Calculated properties

Calculations on the Si-Cu pair (Si_Hf–Cu_i) in m-hafnium oxide (charge +3, C1 symmetry, local vibrational mode: the only one, mainly a stretch of O-Si) with DFT-r2SCAN (remark: may lie within the host's longitudinal optical band) yield a fraction of the mode's kinetic energy on one O atom 1.66 Å from the defect Si atom of 0.62, a fraction of the mode's kinetic energy localized on the defect's Si atom of 0.27 and a fraction of the mode's kinetic energy on one O atom 1.73 Å from the defect Si atom of 0.02.
With r²SCAN ΔSCF on r²SCAN+rVV10 geometries, we obtain for a C atom (bonded to 2 H and 2 C) of intact adsorbed (2,4-dimethylpentadienyl)(ethylcyclopentadienyl)ruthenium on bare Ru(0001) (coverage 0.99 per nm²) (remark: not checked against measurements; partly dissociated, with a bond stretched by over 18%) an initial-state part of the C 1s shift (relative to C bonded to 2 H and 2 C in gaseous Ru(EtCp)(dmpd), after adding the adsorbate-free surface's work function) of 1.67 eV.
Calculations on the Al-H pair (Al_In–H_i) in bixbyite indium oxide (charge +1, C1 symmetry, atom: the defect's Al, with 6 O and 1 H as neighbours) with DFT-r2SCAN yield an Einstein frequency along the stiffest axis (all other atoms fixed) of 404 1/cm, a ν̃_E (intermediate-stiffness axis, all other atoms fixed) of 376 1/cm and an Einstein wavenumber along the softest principal axis (all other atoms fixed) of 323 1/cm.
Calculations on yttrium and niobium co-doped ZrO2, monoclinic P21/c polymorph, 6.25% and 6.25% of cation sites respectively (Zr28Y2Nb2O64 SQS supercell, one configuration, matched to the polar phase's (001) plane at 0% biaxial strain, own lowest-energy orientation) with HSE06 on r²SCAN+rVV10 geometries (remark: not checked against measurements) yield an energy relative to the polar orthorhombic Pca2_1 film of -46.1 meV per formula unit.
Calculations on gaseous B(OH)2 (name: dihydroxoboron) with ωB97M-V without VV10//ωB97X-D3(BJ) yield a μ of 1.58 D.
With B2GP-PLYP-D3(BJ)//ωB97X-D3(BJ), we obtain for the loss of F⁻ from SiF2I2 on gas-phase electron attachment to leave neutral SiFI2 (remark: not checked against measurements) a thermochemical onset at 0 K of 3.01 eV.
Calculations on atomic H adsorbed on fluorinated monoclinic ZrO2(-111), with 18.0 F per nm² (coverage 0.75 per nm²) with r²SCAN+rVV10 in VASP (remark: not checked against measurements; the surface is metastable, as it has a lower form; a bond of the surface opens) yield an adsorption energy (negative if bound) of -1.08 eV and a binding energy relative to ½ H2 (negative = more stable than ½ H2) of 1.26 eV.
With PBEsol on HSE06 geometries, we obtain for B on Si's site next to In on Si's site in diamond cubic Si (space group Fd-3m) (charge -1, spin 1/2, about C3v symmetry, nucleus: Si with 4 Si at 2.35 to 2.36 Å, 6.25 Å from the atom with the most spin, mean of 3 alike) a Voronoi spin population of the atom of 0.018 electrons.
With r²SCAN+rVV10, we obtain for nickel cluster (n = 4) on a bare TiN(111) substrate with an titanium-terminated surface (most stable structure located, not reacted with the substrate) (remark: this method missed its lab check; the program warned about an electronic state; the slab's magnetism may be an artefact) a binding energy per atom relative to isolated adatoms (positive = bound) of 0.25 eV and an energy required to detach a single atom from the cluster onto the bare surface as an isolated adatom of 0.29 eV.
Calculations on a Ga atom (bonded to 5 O at 1.91 to 2.01 Å) in amorphous Ga-Zn oxide (Ga:Zn = 1:1) (defect-free, quenched sample 2) with DFT-r2SCAN (remark: such values missed their lab check; a learned potential made the glass) yield a ⁷¹Ga quadrupole coupling constant (C_Q) of -20.5 MHz and an electric-field-gradient (EFG) asymmetry η of 0.23.
With rev-vdW-DF2 with HSE06 band edges, we obtain for Sn at a substitutional site in diamond-cubic germanium (space group #227) (each chemical potential set to the energy per atom of the pure element) (remark: an unsure finite-size correction; not checked against measurements) a formation energy for E_F in the middle of the band gap of 0.43 eV and a ground-state defect charge for E_F − E_V = E_g/2 of 0.00 e.
With r²SCAN-D4//ωB97X-D3(BJ), we obtain for the gas-phase dissociative ionization e⁻ + AlH(NHtBu) → Al(NHtBu) + H⁺ + 2 e⁻ (remark: not checked against measurements) a thermochemical onset at 0 K of 15.62 eV.
With a collision-limit estimate on CCSD(T)//PBE0-D3(BJ), we obtain for the gas-phase reaction PtCp2 → PtCp + Cp (remark: not checked against measurements) a maximum possible log10 k∞ at 200 °C, k∞ in s⁻¹ of -16.8, a maximum possible log10 k∞ at 300 °C, k∞ in s⁻¹ of -10.2 and a maximum possible log10 k∞ at 400 °C, k∞ in s⁻¹ of -5.6.
Calculations on H3PO4-induced indium–nitrogen bond cleavage in [In(OH)3–NH2]⁻(aq) (a molecular model of InN under basic conditions) (with 3 extra explicit water molecules and 1 M etchant, route where the new group first attaches to the metal) with LC-ωPBE-D3(BJ)/SMD//B3LYP-D4 (remark: this method missed its lab check; includes the metal's uptake of water; the metal may hold too few waters) yield a G_rel of the reactant complex (RC) at 25 °C, with the infinitely separated reactants set to zero of -124.1 kJ/mol, a ΔG of TS1 for In-O bond formation at 25 °C with respect to the separate reactants of -108.3 kJ/mol, a Gibbs free energy change from the separated reactants to the bond-intact intermediate bearing a new non-water ligand on the metal center at 25 °C of -141.0 kJ/mol, a ΔG(isolated reactants → transition state 2) for cleavage of the In–N bond at 25 °C of -91.0 kJ/mol and a product-complex free energy at 25 °C, referenced to the free reactants of -115.2 kJ/mol.
With transition-state theory on RPBE//r²SCAN+rVV10, we obtain for the reaction O-H* + O-Hf(OH)3* → (O)2Hf(OH)2* + H2O (condensation; following O-H* + HfCl4 → O-HfCl3* + HCl and then O-HfCl3* + H2O → O-HfCl2(OH)* + HCl and then O-HfCl2(OH)* + H2O → O-HfCl(OH)2* + HCl and then O-HfCl(OH)2* + H2O → O-Hf(OH)3* + HCl; the grafted Hf is bonded to one O and one OH of the surface) on a-SiO2 with 4.1 OH/nm² (1.45 nm² supercell) (remark: not checked against measurements; may be largely strain; one patch of a glass that a learned potential made; the products lie above the transition state) a common logarithm of the reaction rate constant over the barrier (s⁻¹) at T = 100 °C of 2.7, a common logarithm of the reaction rate constant over the barrier (s⁻¹) at T = 200 °C of 4.7, a common logarithm of the reaction rate constant over the barrier (s⁻¹) at T = 300 °C of 5.9 and a common logarithm of the reaction rate constant over the barrier (s⁻¹) at T = 400 °C of 6.8.
With HSE06 on r²SCAN geometries, we obtain for an In atom (neighbours O at 2.07, 2.07, 2.08 and 2.10 Å; nearest metal Zn at 3.09 Å; 2.3 Å from the defect) at an O vacancy holding one H (charge 0; as H on metal; the missing O was bonded to 3 In and 1 Ga; nearest metals In at 1.9 Å, Zn at 2.1 Å, In at 2.3 Å, Ga at 3.0 Å and Ga at 3.5 Å) in amorphous InGaZnO4 of low density (5.53 g/cm³) (remark: not checked against measurements; a learned potential made the glass; this method's Ga and In couplings were 30 to 70% too small in two measured radicals; the isotropic part lacks core polarization; this form is never the stable one in HSE06) an isotropic hyperfine constant A_iso of ¹¹⁵In of 464 MHz, a ¹¹⁵In hyperfine coupling tensor principal component (smallest in magnitude) of 455 MHz, a ¹¹⁵In A-tensor principal value (middle by absolute value) of 457 MHz and a ¹¹⁵In hyperfine interaction along the principal axis of strongest coupling of 481 MHz.